Simulation summary

hybrid DFT (HSE06) run on Be3Zn4S5Se2 [R3m], +4.5% shear strain between [1-100] and [0001] finished: calculated Eg (direct) = 3.760 eV, strain-induced change in total energy = 4.080 meV per atom, shearing stress (τ) = 1.606 GPa
HISS run on intermetallic Cd3Y4Fe2 [P2/m, no. 10], spins ferromagnetic finished: D(E) averaged from about 0.4 eV below to about 0.4 eV above EF = 0.517 states/eV per atom, spin polarization near EF = -4.33 %, highest spin moment of any atom = 2.569 μB
DFT (PBEsol) run on intermetallic Rh3Co5 [I-4m2, no. 119] finished: net magnetization = 1.1 Bohr magnetons per atom
BEEF-vdW run on iron aluminum germanide (Fe2AlGe) [Fmm2, no. 42], spins ferromagnetic (remark: doubtful: it includes the strain energy of another functional's geometry) finished: ΔEf = -0.2 eV/atom
SevenNet-0 (machine-learned potential) run on lanthanum iridium gallium germanide (La2Ir4GaGe3) [P-4m2, no. 115] finished: volume = 19 Å³/atom
hybrid DFT (HSE06) run on zinc lanthanum bismuth oxide (Zn2LaBiO6) [R-3, no. 148], +1.8% shear strain between [11-20] and [1-100] finished: average electron effective mass = 0.45 mₑ
DFT (r2SCAN) run on InBi [P4/nmm], +4.5% biaxial strain in the (100) plane, other dimensions held (remark: without LO-TO splitting) finished: ω_max(Γ) = 128 cm-1
vdW-DF run on silver silicide (Ag5Si) [Amm2, no. 38] (remark: doubtful: it includes the strain energy of another functional's geometry) finished: ΔEf = 0.2 eV/atom